At the r2SCAN with the coupling to phonons level, the Y-In compound Y3In5 in Cmcm, orthorhombic shows a Sommerfeld coefficient γ (r2SCAN, SOC-corrected where applicable) of 11.73 mJ/(mol K²). At the r2SCAN with the coupling to phonons level, the scandium zirconium nitride ScZr4N4 in C2/m, monoclinic (spin-orbit: if heavy) shows a Sommerfeld coefficient γ (r2SCAN, SOC-corrected where applicable) of 14.99 mJ/(mol K²).